Simulation summary

compound & symmetry & theory & formation energy [eV per atom] \\
\hline
cubic FrCrN2 & Fd-3m & r²SCAN & -0.5 \\
Zr2Cu2SnSiAs2 & P-4m2 & r²SCAN & -0.6 \\
Rb2PoSe4 & C2/m & r2SCAN+rVV10 & -0.8 \\
triclinic AgPd(BF4)F2 & P1 & r²SCAN & -2.0 \\
orthorhombic La2CoCuGe4 & Amm2 & r²SCAN & -0.7 \\
V2FePt & P4/mmm & r²SCAN & -0.2 \\
monoclinic Mn(H2PO4)2·2H2O & P21/c & r2SCAN+U+rVV10 & -1.7 \\
tetragonal PdCuAs & I4mm & r²SCAN & -0.1 \\
hexagonal ScZnGa & P63mc & r²SCAN & -0.6 \\
orthorhombic LaRhPd & Imma & r²SCAN & -0.8 \\
orthorhombic Sc3AsO7 & C2221 & r²SCAN & -3.1 \\
orthorhombic CaPdO3 & Pnma & r²SCAN & -1.7 \\
tetragonal Cs2HgAlBr5 & I4mm & r2SCAN+rVV10 & -1.5 \\
monoclinic CsCrP2O2Se4S & C2 & r2SCAN+rVV10 & -0.8 \\
monoclinic C6H9KO8 & P21 & r2SCAN+rVV10 & -0.9 \\
tetragonal Nb6RuPd & I4/mmm & r²SCAN & -0.1 \\
rhombohedral Sc3TiNi8 & R3m & r²SCAN & -0.4 \\
rhombohedral Ra3Mn2RuO9 & R3m & r2SCAN+U & -2.3 \\
Ca3IrGe3 & Cmcm & r²SCAN & -0.7 \\
monoclinic Rb2LaBiSe4 & P2/m & r2SCAN+rVV10 & -1.5 \\
monoclinic Co3OF5 & P21 & r2SCAN+U & -2.1 \\
triclinic C15H8Cl2Fe2O7 & P-1 & r2SCAN+rVV10 & -0.3 \\
TlSO2Cl & P21 & r2SCAN+rVV10 & -1.1 \\
orthorhombic CeNdS3 & Pnma & r²SCAN & -2.4 \\
GaCmTeO6 & P-31c & r²SCAN & -2.2 \\
tetragonal Rb2IrBr5Cl & I4mm & r2SCAN+rVV10 & -1.2 \\
SrPdAuAl2 & P4/nmm & r²SCAN & -0.7 \\
monoclinic RbK2PdF6 & P21/c & r²SCAN & -2.4 \\
ZnInSn & P-1 & r²SCAN & 0.1 \\
GaIF & P-1 & r2SCAN+rVV10 & -1.5 \\
monoclinic Ca2TiO(PO4)2 & Cc & r²SCAN & -3.1 \\
C18H32MnN2O8P2 & P-1 & r2SCAN+rVV10 & -0.5 \\